DFT results

Task: estimate the r2SCAN+rVV10 result for a single Re atom adsorbed on Mo(110).
Answer: nearest-neighbor Mo distance at the saddle point of the minimum-barrier hop 2.32 angstrom, elevation above the unadsorbed surface's outermost atom at the activated state of the easiest hop 1.79 angstrom, Bader charge at the transition state of the lowest-barrier hop -0.53 e and magnitude of the adatom's Hirshfeld magnetic moment (spin only) at the easiest hop's transition state 0.00 μB